Calculated properties

tetragonal Zr4FeNi (P4/mmm) by DFT (PBEsol) → lowest optical phonon frequency at Γ (imaginary shown as negative) 55.18 cm-1
tetragonal SrAg2GaGe (I4mm) by DFT (PBEsol) → lowest optical phonon frequency at Γ (imaginary shown as negative) 48.49 cm-1, ab-plane electron-phonon resistivity at room temperature 22.43 uOhm cm, c-axis resistivity due to electron-phonon scattering at room temperature 10.55 uOhm cm, electron-phonon coupling constant λ 0.425, electron mean free path λ (300 K) 8.819 nm